[r2SCAN] Sr2IrPb6 (Fm-3m): formation enthalpy = -0.25 eV per atom
[r2SCAN] Na₅Ca₂Al(PO₄)₄ (Cc): ε∞ = 2.44, wavenumber of the lowest optical phonon at the Γ point = 43 1/cm, maximum zone-center phonon frequency with LO-TO splitting = 1181 1/cm, average frequency ω_avg of the polar lattice vibrations = 109 1/cm
[r2SCAN] SrPtCd (P-62m), wavelength: 633, thickness: 10: lowest plasma energy ħω_p over all polarisations = 3.97 eV, reflectance at 633 nm = 65 %, LSPR quality factor −ε′/ε″ (λ = 633 nm) = 0.70, lightness L* = 81, a* (redness/greenness) = 0.00, b* component in CIE L*a*b* color space = 16
[r2SCAN] LiCaTl (Pnma): bandwidth of hyperbolic dispersion = 0.00 eV, chroma = 3, lightness L* = 85, a* (redness/greenness) = -1, b* component in CIE L*a*b* color space = 3, lowest plasma energy ħω_p over all polarisations = 3.43 eV
[r2SCAN+rVV10] Th5IrTe4 (C2/m): formation enthalpy = -1.24 eV per atom
[r2SCAN+rVV10] zinc-blende GaAs (F-43m): net magnetic moment μ = 0.00 μB/atom
[r2SCAN] La₂PI₂ (P-3m1): lowest principal resistivity ρ_min at 300 K (phonon scattering only) = 36.99 uOhm cm
[r2SCAN+rVV10] In2ZrS4Cl2 (C2/m): highest hole effective mass in any crystal direction = 15.67 m_e, separation ΔE between the top valence band and the next lower band at the hole band edge = 0.28 eV, smallest vertical gap to the next band up among states near the conduction band edge = 0.47 eV, smallest separation ΔE_min to the next band for near-edge hole states = 0.19 eV, lightest in-plane electron effective mass = 0.82 m_e, conduction-band effective mass ratio in the layer plane (heaviest to lightest direction) = 3.6